At the r2SCAN level, CuPdPtZn (F4̄3m) shows an avg. Bader vol. (Pd) of 15.4 Å^3, an avg. Bader vol. (Pt) of 18.3 Å^3, an avg. Bader vol. (Cu) of 10.5 Å^3 and an avg. Bader vol. (Zn) of 10.2 Å^3. According to r2SCAN+rVV10, AsBaNa₃Sb₂Sr₂ (Amm2) has an avg. Bader vol. (Na) of 10.7 Å^3, an avg. Bader vol. (Ba) of 31.2 Å^3, an avg. Bader vol. (Sr) of 22.9 Å^3, an avg. Bader vol. (Sb) of 58.0 Å^3 and an avg. Bader vol. (As) of 55.2 Å^3. According to r2SCAN, smithsonite (CO₃Zn) (R3̄c) has an avg. Bader vol. (Zn) of 8.7 Å^3, an avg. Bader vol. (C) of 2.8 Å^3 and an avg. Bader vol. (O) of 11.7 Å^3. At the r2SCAN level, HSr₉Tl₄ (I4/m) shows an avg. Bader vol. (Sr) of 25.4 Å^3, an avg. Bader vol. (Tl) of 65.2 Å^3 and an avg. Bader vol. (H) of 16.4 Å^3.